Computed values

formula  symmetry  system  theory  density of states within about 0.2 eV of the Fermi energy [states/eV per atom]  Fermi-surface average of v$_{F}$ [10⁵ m/s]  max. atomic spin moment m$_{s}$ [μ_B]
TaCrN2  Pmm2  on the lattice of TaWN2  GGA-PBE  0.485  2.035  1.020